Calculated properties

Q: What does rev-vdW-DF2//r²SCAN+rVV10 give for isopropoxodimethylaluminium adsorbed on a full inhibitor layer of (dimethylamino)trimethylsilane (bound by SiMe3(NMe2) + H* → SiC3H9* + C2H7N; 2.8 per nm²) on a-SiO$_2$ (4.1 OH/nm²) (1.45 nm² supercell) (remark: not checked against measurements; one patch of a glass that a learned potential made; the slab has a lower form)?
A: The E$_{ads}$ of the molecule (negative = bound) is -0.52 eV.

Task: estimate the HSE06 on r²SCAN geometries result for an O atom (bonded to 3 In and 1 Zn; 3.23 Å from the defect) at an O vacancy (charge +2; the missing O was bonded to 3 In; nearest metals In at 2.1 Å, In at 2.2 Å, In at 2.3 Å, In at 3.2 Å and In at 3.3 Å) in amorphous 3:1:1 indium-gallium-zinc oxide (remark: such values missed their lab check; a learned potential made the glass).
Answer: nuclear quadrupole coupling constant C_Q of ¹⁷O -1.70 MHz